low-density amorphous structure of InGaZnO₄ at 5.24 grams per cubic centimetre, O vacancy holding one H (charge 0; as H on metal; the missing O was bonded to 2 In and 2 Zn; nearest metals Zn at 1.8 Å, Zn at 2.0 Å, Ga at 3.3 Å, In at 3.3 Å and In at 3.4 Å); LAK on r2SCAN geometries (remark: not checked against measurements; a learned potential made the glass; it may ionize in a larger cell; this form is never the stable one in HSE06); standard deviation of the whole ESR pattern from In, Ga and H hyperfine splittings 558.5 mT; standard deviation of the whole ESR pattern from In, Ga and H hyperfine splittings (without the nucleus that adds most) 16.7 mT; participation ratio of the spin (as a share of a cell of about 170 atoms) 0.032
amorphous indium gallium zinc oxide with an atomic ratio of In:Ga:Zn = 1:3:2, O vacancy with one H 3.6 Å away (charge 0; as H on metal; the missing O was bonded to 1 Ga and 3 Zn; the metals nearest to the vacant site are Zn at 1.4 Å, Ga at 1.8 Å, Ga at 3.2 Å, Zn at 3.4 Å and Ga at 3.6 Å); HSE06 on r2SCAN geometries (remark: not checked against measurements; a learned potential made the glass; this form is never the stable one in HSE06); standard deviation of the whole ESR pattern from In, Ga and H hyperfine splittings 64.2 mT; standard deviation of the whole ESR pattern from In, Ga and H hyperfine splittings (without the nucleus that adds most) 3.7 mT; participation ratio of the spin (as a share of a cell of about 170 atoms) 0.031